Calculated properties

Calculations on BaPbTi2O6 in Pmm2 (in the unit cell of BaPbZr2O6) with PBE+U (remark: doubtful) yield a directionally averaged hole effective mass (harmonic mean) of 1.642 m₀.
Calculations on ordered Ga0.5Al0.5N in P3m1 with PBE+D3(BJ) yield a directionally averaged hole effective mass (harmonic mean) of 0.692 m₀.
Calculations on CsRbSnFI5 in Imm2 with r2SCAN (remark: doubtful) yield a directionally averaged hole effective mass (harmonic mean) of 0.963 m₀.
Calculations on Sc2InGaO6 in P-6m2 with PBE yield a directionally averaged hole effective mass (harmonic mean) of 1.276 m₀.
Calculations on rock-salt KI with RPBE yield a directionally averaged hole effective mass (harmonic mean) of 1.341 m₀.
Calculations on cubic CsSnBr3 in Pm-3m ((110) in-plane biaxial strain of +1%, no out-of-plane cell relaxation) with LDA yield a directionally averaged hole effective mass (harmonic mean) of 0.036 m₀, an elastic strain energy of 1.304 meV/atom and a direction-averaged in-plane stress σip (positive for tension) of 0.546 GPa.
Calculations on cubic perovskite YAlO3 with r2SCAN yield a directionally averaged hole effective mass (harmonic mean) of 0.752 m₀.
With r2SCAN, we obtain for ordered Ge0.1Si0.9 in R3m a directionally averaged hole effective mass (harmonic mean) of 0.210 m₀.
With r2SCAN, we obtain for Li2SbNbO6 in P4/m (remark: doubtful) a directionally averaged hole effective mass (harmonic mean) of 1.541 m₀.
Calculations on Pb3Zr2TiO9 in Amm2 with r2SCAN yield a directionally averaged hole effective mass (harmonic mean) of 0.584 m₀.
With PBEsol, we obtain for Y2GaVO7 in Cm (remark: doubtful) a directionally averaged hole effective mass (harmonic mean) of 3.903 m₀.
With PBE+U, we obtain for La2TiBiO6 in R3 (remark: doubtful) a directionally averaged hole effective mass (harmonic mean) of 4.342 m₀.
Calculations on Pb2AlTaO6 in Fm-3m with r2SCAN+rVV10 yield a directionally averaged hole effective mass (harmonic mean) of 0.457 m₀, a Hill-averaged shear modulus GH of 104.2 GPa, a modulus of elasticity (Hill average) of 265.6 GPa, an elastic stiffness coefficient c11 of 308.6 GPa and an elastic stiffness coefficient c12 of 141.0 GPa.
With PBEsol, we obtain for ordered In1.5Al0.5O3 in R32 (R3-ordered, unlike-pair fraction 38%) (remark: doubtful) a directionally averaged hole effective mass (harmonic mean) of 3.382 m₀.
Calculations on ZrTiO4 in P21/m with PBEsol (remark: doubtful: the cell's symmetry or starting geometry may have kept it from a lower structure) yield a directionally averaged hole effective mass (harmonic mean) of 2.005 m₀.
Calculations on ordered GeS0.5Se0.5 in Amm2 with rev-vdW-DF2 yield a directionally averaged hole effective mass (harmonic mean) of 0.165 m₀.
Calculations on ScInGa2O6 in R3 (biaxial ε∥ = -1.5%, (0001) plane) with r2SCAN yield a directionally averaged hole effective mass (harmonic mean) of 2.126 m₀, an elastic strain energy of 6.520 meV/atom and a direction-averaged in-plane stress σip (positive for tension) of -6.351 GPa.
With PBE+D3(BJ), we obtain for ordered W0.25Mo0.75S2 in Pmm2 a directionally averaged hole effective mass (harmonic mean) of 0.699 m₀, a Hill-averaged shear modulus GH of 45.96 GPa, a modulus of elasticity (Hill average) of 110.7 GPa and a Voigt-Reuss-Hill Poisson ratio ν_VRH of 0.204.
With PBE, we obtain for AgAlSSe in Cc (-1.5% biaxial strain in the (010) plane) a directionally averaged hole effective mass (harmonic mean) of 0.508 m₀, an elastic strain energy of 2.937 meV/atom and a direction-averaged in-plane stress σip (positive for tension) of -1.296 GPa.
Calculations on Sc3In2N5 in R-3m (at 4 GPa) with PBE yield a directionally averaged hole effective mass (harmonic mean) of 0.404 m₀.
Calculations on Sc4InN5 in R-3m (+1% uniaxial strain along [11-20]) with LDA yield a directionally averaged hole effective mass (harmonic mean) of 0.379 m₀, an elastic strain energy of 1.265 meV/atom and a uniaxial tensile stress (negative in compression) of 3.798 GPa.
With PBE, we obtain for Sn3SiO8 in Cmmm (+3% biaxial strain in the (100) plane) a directionally averaged hole effective mass (harmonic mean) of 1.691 m₀ and a direction-averaged in-plane stress σip (positive for tension) of 12.63 GPa.
With r2SCAN, we obtain for SrTiO3 in P6_3/mmc (uniaxial [1-100] strain of +2%) a directionally averaged hole effective mass (harmonic mean) of 1.638 m₀, an elastic strain energy of 2.994 meV/atom and a uniaxial tensile stress (negative in compression) of 4.016 GPa.
Calculations on ordered Zr0.25Ti0.75O2 in C222 ([100]–[010] shear strain: +1.2%) with r2SCAN (remark: doubtful: the cells may differ in a second way, such as a distortion that only some of them made, so their differences needn't come from the stated change) yield a directionally averaged hole effective mass (harmonic mean) of 2.590 m₀.